Calculated properties

compound; space group; method; ⟨d⟩ from the Mg site to its 6 NNs [Å]
ordered Zn0.2Mg0.8Se0.4Te0.6; C2/m; r2SCAN; 2.901
Mg3SnSSe3; Cm; PBEsol; 2.730
MgCrMoO6; Cm; PBEsol; 2.216
MgTe2O5; C2/c; PBEsol; 2.115